At the HSE level, tin selenide (SnSe) (space group I4/mmm, #139) (at 2 GPa) shows a density of states within about 0.2 eV of the Fermi energy of 0.076 states/eV per atom.

At the r2SCAN-L level, PdB (space group I41/amd) shows a density of states within about 0.2 eV of the Fermi energy of 0.248 states/eV per atom.

At the LDA level, BaN3Re (space group Cmcm, #63) shows a density of states within about 0.2 eV of the Fermi energy of 0.332 states/eV per atom.

At the optB86b-vdW level, MoN2W (space group Amm2, #38) shows a density of states within about 0.2 eV of the Fermi energy of 0.547 states/eV per atom.

At the GGA-PBEsol level, Ca2LiNSr (space group P4/mmm, #123) shows a density of states within about 0.2 eV of the Fermi energy of 0.718 states/eV per atom, a polycrystalline shear modulus in the Voigt-Reuss-Hill approximation of 23.88 GPa, a Hill Young's modulus E_H of 59.08 GPa, a C11 of 74.07 GPa, a C12 of 22.27 GPa and a C13 of 19.50 GPa.

At the HISS level, Ti6GaSb (space group Pm-3) shows a density of states within about 0.2 eV of the Fermi energy of 1.157 states/eV per atom.

At the SG4 level, VIrCo (space group P63/mmc) (-1.5% biaxial strain in the (0001) plane) shows a density of states within about 0.2 eV of the Fermi energy of 0.729 states/eV per atom, a strain energy per atom of 12.21 meV per atom and a direction-averaged in-plane stress σ_ip (positive for tension) of -10.74 GPa.

According to HSE, SiW (space group P4/nmm, #129) has a density of states within about 0.2 eV of the Fermi energy of 0.196 states/eV per atom and an average v_F of 5.157 10⁵ m/s.

According to r²SCAN, Cu2LuMg (space group Fm-3m, #225) has a density of states within about 0.2 eV of the Fermi energy of 0.620 states/eV per atom, an average v_F of 5.813 10⁵ m/s, a polycrystalline shear modulus in the Voigt-Reuss-Hill approximation of 29.57 GPa, a Hill Young's modulus E_H of 79.17 GPa, a C11 of 116.7 GPa and a C12 of 64.49 GPa.

According to r²SCAN, Cd2Co4InMn (space group Pmmm, #47) has a density of states within about 0.2 eV of the Fermi energy of 0.477 states/eV per atom, a spin polarization near E_F of -31.58 % and a max. atomic spin moment m_s of 3.668 Bohr magnetons.

At the r2SCAN+SOC level, HfW3 (space group P4/mmm, #123) shows a density of states within about 0.2 eV of the Fermi energy of 0.825 states/eV per atom and an average v_F of 5.360 10⁵ m/s.

According to GGA-PBEsol, Ti2RuZn (space group P4/mmm) has a density of states within about 0.2 eV of the Fermi energy of 0.438 states/eV per atom, an average v_F of 3.317 10⁵ m/s, a polycrystalline shear modulus in the Voigt-Reuss-Hill approximation of 80.42 GPa, a Hill Young's modulus E_H of 208.2 GPa, a C11 of 302.1 GPa and a C12 of 108.5 GPa.

At the BEEF-vdW level, La3SiZn2 (space group Cmmm, #65) shows a density of states within about 0.2 eV of the Fermi energy of 0.912 states/eV per atom.

According to HSE, IrPt2 (space group P-3m1) has a density of states within about 0.2 eV of the Fermi energy of 1.049 states/eV per atom and an average v_F of 5.299 10⁵ m/s.

According to GGA-PBEsol, Ge4PtS2Se3 (space group R3m, #160) has a density of states within about 0.2 eV of the Fermi energy of 0.457 states/eV per atom.

At the rev-vdW-DF2 level, Ag2BLi6 (space group Fm-3m, #225) shows a density of states within about 0.2 eV of the Fermi energy of 0.415 states/eV per atom.